Simulation summary

Calculations on the neutral oxygen vacancy (site 1 of 3) in ordered Sn0.75Ge0.25O2 [Immm] (24 atoms per supercell, pure elements as reference) with LDA (remark: doubtful) yield an energy of formation of 4.31 eV.